Calculations on NaICl2 (No. 166) with WC yield a theoretical widest DOS gap near the Fermi level E_F of 1.184 eV and a theoretical electronic gap between occupied and empty levels of 1.184 eV.
Calculations on a (11-20)-oriented surface of AcCuTeO6 (No. 149) (5.2 Å slab) with HSE yield a theoretical minimum direct energy gap of 2.563 eV and a maximum atom-resolved spin moment of 0.000 μB.